Cs3PtH5 [P4/mbm], point defect Rb_Cs (14-fold site), 1 in every 12 substituted
functional: PBEsol
substitution energy: 0.18 eV

La3Ru2Zn9 [C2/m], point defect Y_La (17-fold site), 1 in every 6 substituted
functional: BEEF-vdW
remark: doubtful: it includes the strain energy of another functional's geometry
substitution energy: 0.05 eV

In3AlN3P [P3m1], point defect Sn_In (next to 4 N), 1 in every 12 substituted
functional: PBEsol
substitution energy: 0.71 eV

TiCo2Al [P4/mmm], Zr substituting for Ti, 1 in 8
functional: SevenNet-l3i5 (machine-learned potential)
substitution energy: 0.63 eV

Ag2HgGeSe2Te2 [C2], Cu substituting for Hg, 1 in 4
functional: HSE06
substitution energy: 0.65 eV

α-AgGaO2, point defect Te_Ga, 1 in every 13 substituted
functional: HSE06
substitution energy: 5.70 eV

MgTl2SiSe4 [I-42m], point defect P_Se, 1 in every 16 substituted
functional: PBEsol
substitution energy: 1.94 eV

ScS [P63/mmc], point defect W_Sc, 1 in every 18 substituted
functional: HSE06
remark: doubtful: it includes the strain energy of another functional's geometry
substitution energy: 4.13 eV

TaPtS2Se2 [P3m1], point defect Nb_Ta, 1 in every 4 substituted
functional: vdW-DF-cx
remark: doubtful: it includes the strain energy of another functional's geometry
substitution energy: -0.17 eV

TaCoGe [F-43m], point defect Ru_Co, 1 in every 8 substituted
functional: HSE06
remark: doubtful: it includes the strain energy of another functional's geometry
substitution energy: 0.88 eV

orthorhombic Cu2GeSe3, point defect Bi_Se (next to 3 Cu and 1 Ge), 1 in every 15 substituted
functional: r2SCAN
substitution energy: 1.79 eV

Ca2FeSbO6 [P21/c], point defect Mn_Fe, 1 in every 4 substituted
functional: r2SCAN+rVV10
remark: not the ground state; doubtful: it includes the strain energy of another functional's geometry
substitution energy: -0.92 eV